Simulation summary

1. layered hexagonal (held flat) GaN with Zn on 25% of the cation sites and Sn on 25% of the cation sites, stress-free, one quasi-random Ga24Zn12Sn12N48 cell: r²SCAN+rVV10 mean Bader net atomic charge on gallium 1.68 e, mean Bader net atomic charge on zinc 1.14 e, mean Bader net atomic charge on tin 2.11 e, mean Bader net atomic charge on nitrogen -1.65 e
2. cubic rocksalt (B1) GaN with beryllium and germanium substituting 8.33% and 8.33% of the cations, respectively, σ = 0, single SQS configuration, Ga40Be4Ge4N48: r²SCAN+rVV10 mean Bader net atomic charge on gallium 1.76 e, mean Bader net atomic charge on germanium 2.14 e, mean Bader net atomic charge on beryllium 1.73 e, mean Bader net atomic charge on nitrogen -1.79 e
3. rock-salt GaN with 18.8% of the cations replaced by Mg and 6.25% of the N atoms removed for charge neutrality, σ = 0, single SQS configuration, Ga39Mg9N45: r²SCAN+rVV10 mean Bader net atomic charge on gallium 1.68 e, mean Bader net atomic charge on magnesium 1.72 e, mean Bader net atomic charge on nitrogen -1.80 e